Computed values

We ran r²SCAN on Cd₄AlGa₃As₄S₄ (R3m) and found that its hole effective mass (harmonic mean over directions) is 0.184 m_e and its mixing energy relative to CdGaAsS and CdAlAsS in the R3m structure is 0.649 meV/atom. When the (110) face of Zr₃TiRh₄ (P4/mmm) (8.8 Å slab) is calculated with r²SCAN, the DOS near EF (about ±0.2 eV) is 0.773 states/eV per atom. When the (100) face of HfPdGa₂ (Pnma) (16.3 Å slab) is calculated with rev-vdW-DF2, the WF is 4.44 eV. We ran r²SCAN on PuRuB₄ (Cmmm) (remark: not the ground state) and found that its DOS near EF (about ±0.4 eV) is 0.408 states/eV per atom, its spin polarisation of the electronic states near the Fermi level is 49.53 % and its maximum site-projected spin moment is 4.681 μ_B. We ran PBEsol on the (100) surface of FePtCu2 (I-4m2) (7.4 Å film) and found that its DOS near EF (about ±0.2 eV) is 0.795 states/eV per atom, its spin polarisation of the electronic states near the Fermi level is -64.94 % and its maximum site-projected spin moment is 3.121 μ_B. When the (112̄0) face of IrRhCoNi (R3m) (5.3 Å slab) is calculated with r²SCAN (remark: doubtful), the WF is 4.67 eV. When the point defect Cr_{Fe} in beta-LiFePO₄ (substituted fraction x = 1/4) is calculated with HISS, the calculated HOMO-LUMO energy gap ΔEHL is 4.404 eV, the total magnetic moment per cell is 16 μ_B and the maximum site-projected spin moment is 3.606 μ_B. When Pb2ScBiO6 (R-3) is calculated with PBEsol (remark: doubtful), the hole effective mass (harmonic mean over directions) is 1.452 m_e. When Hf3ZrMn4Rh4Ge4 (P-43m) is calculated with LC-ωPBE (remark: doubtful: it includes the strain energy of another functional's geometry), the mixing energy relative to ZrMnRhGe and HfMnRhGe in the F4̄3m structure is -0.332 meV/atom. When La₂Au₃CuAl₄ (P4̄m2) is calculated with HSE06, the volume per atom is 20.4 Å³/atom. When the (100) face of MgZnO₂ (Pmmn) (9.0 Å slab) is calculated with r²SCAN (remark: doubtful: it includes the strain energy of another functional's geometry), the surface energy σ is 2.08 J m⁻². When the (010) face of Na₂CrF₄ (P2₁/c) (14.0 Å slab) is calculated with r²SCAN, the E_vac − E_VBM is 2.77 eV. When Si substituting for Ge in Mg2Ge2PAs3 (C2) (1 in 8) is calculated with r²SCAN, the substitution energy is -0.31 eV. When the neutral point defect V_{Ti} in TiPtS₃Se (Cm) (supercell size: 36 atoms) is calculated with r²SCAN+D3(BJ), the avg. 1NN radial relaxation around the defect (+ outward, − inward) is -0.390 Å and the largest displacement of a host atom is 2.155 Å. When La₅As₄Bi (R3̄m) is calculated with PBEsol, the DOS near EF (about ±0.4 eV) is 0.239 states/eV per atom. When Pt₂SnSb₃ (Pm) is calculated with PBEsol, the DOS near EF (about ±0.4 eV) is 0.281 states/eV per atom. We ran r²SCAN on the point defect Se_{S} in HfZrCS (P3̄m1) (substituted fraction x = 1/8) and found that its substitution energy is 0.83 eV. We ran LDA on the (110) surface of ZrTi4Mn (C2/m) (7.8 Å film) (remark: doubtful: it includes the strain energy of another functional's geometry) and found that its surface energy σ is 1.84 J m⁻². When the point defect Mo_{Hg} in stannite Cu₂HgSnS₄ (substituted fraction x = 1/4) is calculated with HSE06 (remark: doubtful), the total magnetic moment per cell is 2 μ_B. We ran HISS on the (112̄0) face of KMg₂Cd₂As₃ (R3̄m) (4.4 Å slab) and found that its E_vac − E_CBM is 2.71 eV. We ran HSE06 on ZrNiB₄ (Cmmm) and found that its calculated bandgap energy is 0.00 eV. We ran optPBE-vdW on the (101) face of Ba₃In₂O₄S₂ (I4/mmm) (4.2 Å slab) (remark: doubtful: it includes the strain energy of another functional's geometry) and found that its surface energy σ is 0.79 J m⁻². When LaScVAsO₈ (I4̄m2) is calculated with r²SCAN, the optical transition energy (median) is 7.890 eV and the mixing energy relative to Sc₂VAsO₈ and La₂VAsO₈ in the I4̄m2 structure is 45.59 meV/atom. When the (11-20) surface of CsRbY2Se4 (P-6m2) (6.3 Å film) is calculated with N12-SX, the calculated Eg^dir is 2.499 eV. When a nanosheet of PtTe₂ (P6₃mc) (3L) is calculated with LDA, the DOS near EF (about ±0.2 eV) is 0.289 states/eV per atom. We ran r²SCAN on the neutral point defect V_{Ba} (next to 7 Ba and 1 Sr) in Ba₈Sr₂Ca (P1̄) (relative to the pure elements, supercell of 33 atoms) and found that its formation enthalpy is 0.89 eV. When the (11-20) surface of KNaHg2Br6 (R-3) (10.7 Å film) is calculated with PBEsol (remark: doubtful: the cells may differ in a second way, such as a distortion that only some of them made, so their differences needn't come from the stated change), the surface energy σ is 0.09 J m⁻². We ran HSE12s+SOC on CaCuO₂ (Cmmm) and found that its calculated bandgap energy is 0.00 eV. Experimentally, CaCuO2 (P4/mmm) has a band gap of 1.5 eV. When a (001) film of Ca4PtAu (about 11 Å thick (on the ordered crystal's own axes), with Eu for the outermost Ca) is calculated with PBEsol, the WF is 2.83 eV. When Ca₃Ir₄Sn₄ (I4̄3m) is calculated with SG4, the DOS near EF (about ±0.4 eV) is 0.472 states/eV per atom. We ran PBEsol+U on HfNb₃Mo₂N₆ (P3m1) and found that its DOS near EF (about ±0.4 eV) is 0.406 states/eV per atom. We ran HSE06 on RbGeH₃ (P2₁/m) and found that its calculated bandgap energy is 3.24 eV.